Simulation summary

Formula, Functional, Electron affinity [eV]
Si(111) terminated with 2/3 H and 1/3 I, hybrid DFT (HSE06), 4.30